Calculated properties

| formula | space group | case | method | result |
|---|---|---|---|---|
| AlPSiS | P3m1 | - | rVV10 | bulk modulus B_0 38 GPa |
| (110)-oriented Sc2MoMn surface | P4mm | 6.4 Å thick layer | r2SCAN+rVV10 | calculated band gap E_g 0.00 eV |